DFT results

With r²SCAN+rVV10 with HSE06 band edges, we obtain for the C2/m Ni3Sn4(001)/P4/nmm ThOS(001) interface (remark: this method failed a lab check: a barrier's change between two metals on one substrate) an electron barrier of -0.143 eV and a hole barrier of 1.99 eV. Calculations on Pm-3m TiIr3(110) on Pnma BaCu2S2(100) with r²SCAN+rVV10 with HSE06 band edges (remark: this method failed a lab check: a barrier's change between two metals on one substrate) yield an electron barrier of 1.21 eV and a hole barrier of 0.826 eV. With r²SCAN+rVV10 with HSE06 band edges, we obtain for the Pm-3m NdCd(111)/P-3m1 SrMg2N2(0001) interface (remark: this method failed a lab check: a barrier's change between two metals on one substrate; 4f levels left out) an electron barrier of 1.13 eV and a hole barrier of 1.82 eV. With r²SCAN+rVV10 with HSE06 band edges, we obtain for the P-62m Pd2Si(10-10)/R-3 CaPdF6(12-32) interface (remark: this method failed a lab check: a barrier's change between two metals on one substrate) an electron barrier of 0.742 eV and a hole barrier of 3.69 eV. With r²SCAN with hybrid band edges, we obtain for the amorphous La0.6Sc0.4O1.5/4H-SiC insulator-semiconductor interface (remark: a learned potential made the glass; this method failed a lab check: barrier for electrons) an electron barrier of 0.206 eV. Calculations on the Fm-3m TiN(100)/Fd-3m ZnAl2O4(100) interface with r²SCAN+rVV10 with HSE06 band edges (remark: this method failed a lab check: a barrier's change between two metals on one substrate) yield an electron barrier of 2.08 eV and a hole barrier of 3.96 eV. Calculations on the I4/mmm NbGa3(001)/I4_1/amd TiO2(112) interface with r²SCAN+rVV10 with HSE06 band edges (remark: this method failed a lab check: a barrier's change between two metals on one substrate) yield an electron barrier of 0.262 eV and a hole barrier of 3.33 eV. Calculations on the I4/mcm W5Si3(110)/Pmn2_1 Ag3AsS4(010) interface with r²SCAN+rVV10 with HSE06 band edges (remark: this method failed a lab check: a barrier's change between two metals on one substrate) yield an electron barrier of 0.366 eV and a hole barrier of 1.22 eV. With r²SCAN+rVV10 with HSE06 band edges, we obtain for the Pa-3 CuS2(100)/Pbam PbZrO3(001) interface (remark: this method failed a lab check: a barrier's change between two metals on one substrate) an electron barrier of 3.15 eV and a hole barrier of 0.382 eV. Calculations on the BeAl2O4(100)/CuZn(110) interface with r²SCAN+rVV10 with HSE06 band edges yield an electron barrier of 4.39 eV. With r²SCAN+rVV10 with HSE06 band edges, we obtain for ML MoTe2/Ta(100) (remark: the sheet didn't stay whole; this method failed a lab check: a barrier's change between two contacts, against spectra) an electron barrier of 0.617 eV and a hole barrier of 0.759 eV. Calculations on the Fm-3m Au(111)/Pmn2_1 Cu2CdSiSe4(010) interface with r²SCAN+rVV10 with HSE06 band edges (remark: this method failed a lab check: a barrier's change between two metals on one substrate) yield an electron barrier of 0.650 eV and a hole barrier of 0.924 eV.